DFT results

Compound, Space group, Case, Theory, Remark, Result
Rb2KAu3Sb2, R-3m, at 2 GPa, PBEsol, -, lowest zone-centre optic mode frequency (negative when imaginary) 35.00 1/cm
AlB2P2As, I-4m2, -, AM05, -, harmonic average of the effective mass of holes over crystal directions 0.280 m0
ScAuSe2, R-3m, -, r2SCAN, -, theoretical smallest direct gap 1.717 eV
MgCdZn2S4, P-42m, "+2% biaxial strain in the (001) plane, other dimensions held", HSE06, -, lowest zone-centre optic mode frequency (negative when imaginary) 75.62 1/cm
LaNiCuGa, R3m, -3% uniaxial strain along [1-100], MACE-MPA-0 (machine-learned potential), without LO-TO splitting, maximum zone-center phonon frequency (no LO-TO splitting) 220 1/cm
Cu2AsTe, P-6m2, -, HISS, without LO-TO splitting, maximum zone-center phonon frequency (no LO-TO splitting) 212 1/cm
AlSCl, P3m1, +0.5% uniaxial strain along [1-100], HSE06+D3, -, theoretical energy gap 4.9 eV
Sr2Cu2SiGe, P-6m2, -, SevenNet-0 (machine-learned potential), -, bulk modulus B 51 GPa
ordered Ti0.5Hf0.5Si, Pmc21, -, PBEsol, -, mean atomic volume 16 A^3/atom
TiRuPdGa, I-4m2, on the lattice of ZrRuPdGa, TM, -, electronic DOS in a window of about ±0.2 eV centered on the Fermi energy 0.351 states/eV per atom; Fermi velocity averaged over the Fermi surface 5.274 10⁵ m/s
IrIn2, P4/mmm, -, SevenNet-l3i5 (machine-learned potential), doubtful: it relaxed to a cell whose proportions differ from the given one's by over 8%, lowest zone-centre optic mode frequency (negative when imaginary) 77.16 1/cm
Ni3In2Sb, P6/mmm, -, SG4, -, mean atomic volume 17 A^3/atom
Ba4PbTe5, I4/mmm, -, PBEsol, -, harmonic average of the effective mass of holes over crystal directions 0.410 m0; Hill-averaged shear modulus G_H 17.93 GPa; E_VRH 45.68 GPa; elastic stiffness constant C11 57.60 GPa; elastic stiffness constant C12 34.95 GPa
TiMnRhGe, F-43m, -1.6% biaxial strain in the (001) plane, r2SCAN, -, lowest zone-centre optic mode frequency (negative when imaginary) 217.9 1/cm
ordered W0.5Mo1.5Nb, Amm2, -, PET-MAD-S 1.6 (machine-learned potential), -, lowest zone-centre optic mode frequency (negative when imaginary) 113.2 1/cm
NaNbS2, P-6m2, -, PBEsol, -, heat of formation -1.3 eV atom⁻¹